According to r2SCAN+DMFT at 600 K with J = 0.2 eV and a fixed double counting, the iron cobalt boride FeCoB2 in P2_1/m, no. 11 (j: 0.2, double counting: fixed, bands: r2scan, kelvin: 600) (remark: with mostly assumed scattering) has a paramagnetic DMFT electronic thermal conductivity at 600 K of 13.7 W/mK.
At the r2SCAN+DMFT at 600 K with a fixed double counting level, the strontium titanium oxide Sr5Ti5O13 in P-1, no. 2 (double counting: fixed, bands: r2scan, kelvin: 600) (remark: with mostly assumed scattering) shows a paramagnetic DMFT electronic thermal conductivity at 600 K of 4.6 W/mK.
At the r2SCAN+DMFT at 600 K with a fixed double counting level, Gd2Co3Ga9 intermetallic in Cmcm, no. 63 (remark: with mostly assumed scattering) shows a paramagnetic DMFT electronic thermal conductivity at 600 K of 17.8 W/mK.
At the r2SCAN+DMFT at 600 K with J = 0.3 eV and a fixed double counting level, the iron gallium silicide Fe5Ga2Si in I4/mmm, no. 139 (j: 0.3, double counting: fixed, bands: r2scan, kelvin: 600) (remark: with mostly assumed scattering) shows a paramagnetic DMFT electronic thermal conductivity at 600 K of 21.7 W/mK.
According to r2SCAN+DMFT at 600 K with a fixed double counting, Hf3Co8Cu intermetallic in R3m, no. 160 (remark: with mostly assumed scattering) has a paramagnetic DMFT electronic thermal conductivity at 600 K of 16.7 W/mK.